DFT results

r2SCAN meta-GGA gives Na4Ti5O12 in C2/m a mean Bader atomic volume of sodium of 8.3 Å3, a mean Bader atomic volume of titanium of 7.0 Å3 and a mean Bader atomic volume of oxygen of 14.5 Å3.

r2SCAN meta-GGA predicts that ScZrPd2 in P4/mmm, tetragonal has a mean Bader atomic volume of scandium of 10.6 Å3, a mean Bader atomic volume of zirconium of 15.2 Å3 and a mean Bader atomic volume of palladium of 23.5 Å3.

r2SCAN meta-GGA predicts that Ba3Ga4Ge4 in C2/m, monoclinic has a mean Bader atomic volume of barium of 27.9 Å3, a mean Bader atomic volume of gallium of 22.5 Å3 and a mean Bader atomic volume of germanium of 27.5 Å3.

r2SCAN+rVV10 gives TaSbS4 in P2/m a mean Bader atomic volume of tantalum of 12.3 Å3, a mean Bader atomic volume of antimony of 17.8 Å3 and a mean Bader atomic volume of sulfur of 27.0 Å3.